First-principles data

Mg3AgCu2 (P4/mmm) by MACE-MPA-0 (machine-learned potential) -> shear modulus (VRH average) 28.95 GPa, Young's modulus E in the Hill approximation 75.27 GPa, c11 85.86 GPa, c12 50.38 GPa, c13 55.18 GPa, c33 72.97 GPa
Ni5Pd3Cu4Sn4 (Pmmm) by MACE-MPA-0 (machine-learned potential) -> shear modulus (VRH average) 51.72 GPa, Young's modulus E in the Hill approximation 138.0 GPa, ω_max(Γ) of the simulation cell 202.4 cm-1, E_mix (ref. Pd2CuSn and Ni2CuSn, both Pmmm) 24.10 meV per atom, ν (Hill average) 0.334, polycrystalline longitudinal elastic wave velocity vl 4.616 km s⁻¹
Mg4Ag6InHg (P2/m) by PET-MAD-S 1.6 (machine-learned potential) -> shear modulus (VRH average) 21.09 GPa, Young's modulus E in the Hill approximation 57.19 GPa, ν (Hill average) 0.356, polycrystalline longitudinal elastic wave velocity vl 3.436 km s⁻¹, transverse elastic wave velocity in the polycrystal 1.626 km s⁻¹, θD^el 206.4 K
Ca2SCl2 (R-3m) by PET-OMat-S+D3(BJ) (machine-learned potential) -> shear modulus (VRH average) 15.38 GPa, Young's modulus E in the Hill approximation 38.72 GPa, ν (Hill average) 0.259
Y5P4S (I4/m) by SevenNet-0 (machine-learned potential) -> shear modulus (VRH average) 45.41 GPa, Young's modulus E in the Hill approximation 116.5 GPa, c11 171.0 GPa, c12 54.85 GPa, c13 41.74 GPa, c33 185.7 GPa
Ta3WRu2 (Imma) by PET-OMAD-S (machine-learned potential) -> shear modulus (VRH average) 97.22 GPa, Young's modulus E in the Hill approximation 258.3 GPa, ν (Hill average) 0.328, polycrystalline longitudinal elastic wave velocity vl 4.839 km s⁻¹, transverse elastic wave velocity in the polycrystal 2.447 km s⁻¹, θD^el 325.2 K
Ti3CuPt2 (P4/mmm) by PET-OMAD-S (machine-learned potential) -> shear modulus (VRH average) 66.24 GPa, Young's modulus E in the Hill approximation 175.5 GPa, c11 245.3 GPa, c12 118.9 GPa, c13 134.8 GPa, c33 234.0 GPa
Sr2OPo (P4/nmm) by PET-MAD-S 1.6+D3(BJ) (machine-learned potential) -> shear modulus (VRH average) 22.33 GPa, Young's modulus E in the Hill approximation 58.19 GPa, c11 83.36 GPa, c12 58.94 GPa, c13 17.95 GPa, c33 90.58 GPa
FrLuS2 (R-3m) by DFT-PBEsol -> shear modulus (VRH average) 29.61 GPa, Young's modulus E in the Hill approximation 73.55 GPa, c11 87.56 GPa, c12 23.13 GPa, c13 26.30 GPa, c33 102.4 GPa
Cd3Zn3TeS3Se2 (Cm) by Stillinger-Weber (force field) -> shear modulus (VRH average) 35.30 GPa, Young's modulus E in the Hill approximation 90.37 GPa, ω_max(Γ) of the simulation cell 424.8 cm-1, E_mix (ref. Cd3Zn3S4Se2 and Cd3Zn3Te4Se2, both Cm) 6.572 meV per atom, ν (Hill average) 0.280, polycrystalline longitudinal elastic wave velocity vl 4.748 km s⁻¹
Zr3CoNi2Al3 (P-62m) by SevenNet-0 (machine-learned potential) -> shear modulus (VRH average) 12.58 GPa, Young's modulus E in the Hill approximation 36.45 GPa, c11 144.4 GPa, c12 122.0 GPa, c13 115.2 GPa, c33 113.4 GPa
InSiS3 (C2/m) by PET-OMat-S+D3(BJ) (machine-learned potential) -> shear modulus (VRH average) 20.87 GPa, Young's modulus E in the Hill approximation 51.95 GPa, ν (Hill average) 0.244
TiAuAl (P-6m2) by PET-OMat-S (machine-learned potential) -> shear modulus (VRH average) 58.21 GPa, Young's modulus E in the Hill approximation 150.8 GPa, c11 235.2 GPa, c12 106.0 GPa, c13 74.75 GPa, c33 157.0 GPa
LaNi4Zn2 (I4/mmm) by MACE-MPA-0 (machine-learned potential) -> shear modulus (VRH average) 39.68 GPa, Young's modulus E in the Hill approximation 105.7 GPa, c11 160.6 GPa, c12 91.13 GPa, c13 65.77 GPa, c33 179.8 GPa
Ta4Pt5Zn (P4/mmm) by PET-OMat-S (machine-learned potential) -> shear modulus (VRH average) 105.6 GPa, Young's modulus E in the Hill approximation 272.5 GPa, c11 418.1 GPa, c12 92.02 GPa, c13 141.2 GPa, c33 361.5 GPa
SrAgCrTe3 (P2_1/m) by PET-OMat-S (machine-learned potential) -> shear modulus (VRH average) 12.72 GPa, Young's modulus E in the Hill approximation 33.59 GPa, ν (Hill average) 0.321, polycrystalline longitudinal elastic wave velocity vl 2.771 km s⁻¹, transverse elastic wave velocity in the polycrystal 1.424 km s⁻¹, θD^el 156.7 K
Sb2Se2Te (C2/m) by PET-MAD-S 1.6+D3(BJ) (machine-learned potential) -> shear modulus (VRH average) 19.42 GPa, Young's modulus E in the Hill approximation 49.63 GPa, ν (Hill average) 0.278
Ti8Al2C3N3 (P3m1) by PET-OMat-S (machine-learned potential) -> shear modulus (VRH average) 128.7 GPa, Young's modulus E in the Hill approximation 311.2 GPa, c11 357.2 GPa, c12 93.02 GPa, c13 92.68 GPa, c33 332.5 GPa
ZrTi3C2Se2 (P3m1) by PET-OMAD-S+D3(BJ) (machine-learned potential) -> shear modulus (VRH average) 130.0 GPa, Young's modulus E in the Hill approximation 312.1 GPa, c11 311.0 GPa, c12 90.87 GPa, c13 104.2 GPa, c33 349.3 GPa
Zr6C2N (P4_2/mnm) by PET-OMAD-S (machine-learned potential) -> shear modulus (VRH average) 75.79 GPa, Young's modulus E in the Hill approximation 195.8 GPa, c11 205.0 GPa, c12 155.9 GPa, c13 94.41 GPa, c33 315.6 GPa
LaCN2Cl (P2_1/m) by DFT-PBEsol -> shear modulus (VRH average) 38.97 GPa, Young's modulus E in the Hill approximation 101.2 GPa, ν (Hill average) 0.298, polycrystalline longitudinal elastic wave velocity vl 5.443 km s⁻¹, transverse elastic wave velocity in the polycrystal 2.917 km s⁻¹, θD^el 388.6 K
Ti4N (Pm-3m) by PET-OMAD-S (machine-learned potential) -> shear modulus (VRH average) 63.81 GPa, Young's modulus E in the Hill approximation 167.9 GPa, c11 215.7 GPa, c12 120.0 GPa, c44 77.39 GPa, ν (Hill average) 0.316
TaNb2 (Cmmm) by PET-MAD-S 1.6 (machine-learned potential) -> shear modulus (VRH average) 21.89 GPa, Young's modulus E in the Hill approximation 61.76 GPa, ν (Hill average) 0.411, polycrystalline longitudinal elastic wave velocity vl 3.608 km s⁻¹, transverse elastic wave velocity in the polycrystal 1.402 km s⁻¹, θD^el 179.8 K
VMnFeGa (F-43m) by PET-OMat-S (machine-learned potential) -> shear modulus (VRH average) 94.40 GPa, Young's modulus E in the Hill approximation 243.4 GPa, c11 281.8 GPa, c12 147.9 GPa, c44 118.8 GPa, ν (Hill average) 0.289
Sc2ZrPd3 (P4/mmm) by PET-OMAD-S (machine-learned potential) -> shear modulus (VRH average) 28.41 GPa, Young's modulus E in the Hill approximation 78.91 GPa, c11 130.5 GPa, c12 105.5 GPa, c13 112.3 GPa, c33 153.3 GPa
Cu3NiSe4 (P-43m) by MACE-MPA-0 (machine-learned potential) -> shear modulus (VRH average) 14.50 GPa, Young's modulus E in the Hill approximation 36.87 GPa, c11 39.51 GPa, c12 20.53 GPa, c44 19.27 GPa, ω_max(Γ) of the simulation cell 199.2 cm-1
WInO4 (C2/m) by PET-OMat-S (machine-learned potential) (remark: doubtful: it relaxed to a cell whose proportions differ from the given one's by over 8%) -> shear modulus (VRH average) 76.02 GPa, Young's modulus E in the Hill approximation 200.2 GPa, ω_max(Γ) of the simulation cell 770.6 cm-1, ν (Hill average) 0.316, polycrystalline longitudinal elastic wave velocity vl 5.981 km s⁻¹, transverse elastic wave velocity in the polycrystal 3.100 km s⁻¹
Co3AlSi5 (C2/c) by PET-OMat-S (machine-learned potential) -> shear modulus (VRH average) 68.62 GPa, Young's modulus E in the Hill approximation 177.0 GPa, ν (Hill average) 0.290, polycrystalline longitudinal elastic wave velocity vl 6.962 km s⁻¹, transverse elastic wave velocity in the polycrystal 3.788 km s⁻¹, θD^el 531.3 K
AgCu3Al3 (R3m) by PET-MAD-S 1.6 (machine-learned potential) -> shear modulus (VRH average) 45.89 GPa, Young's modulus E in the Hill approximation 120.0 GPa, c11 167.7 GPa, c12 76.02 GPa, c13 69.06 GPa, c33 173.8 GPa
InTe (C2/m) by vdW-DF2 -> shear modulus (VRH average) 8.15 GPa, Young's modulus E in the Hill approximation 20.98 GPa, ν (Hill average) 0.288
Ti5TaIn4 (P4/mmm) by PET-OMat-S (machine-learned potential) -> shear modulus (VRH average) 39.73 GPa, Young's modulus E in the Hill approximation 104.9 GPa, c11 159.4 GPa, c12 42.13 GPa, c13 86.91 GPa, c33 126.0 GPa
RbTiSe2 (C2/c) by DFT-PBEsol -> shear modulus (VRH average) 7.77 GPa, Young's modulus E in the Hill approximation 20.04 GPa, largest atomic spin magnetic moment 0.792 Bohr magnetons, ν (Hill average) 0.290, polycrystalline longitudinal elastic wave velocity vl 2.611 km s⁻¹, transverse elastic wave velocity in the polycrystal 1.421 km s⁻¹